First-principles data

According to r2SCAN, Nb5Bi (Cmmm) has a mean atomic volume of 19.0 A^3/atom.